First-principles data

We ran r2SCAN on Al3Ir8Mg4Si [Pm-3m] and found that its atomic volume is 13.7 Å³/atom. When CNP2Sc3Si [Pm] is calculated with HSE06, the DOS within ~0.2 eV of EF is 0.024 states/eV per atom.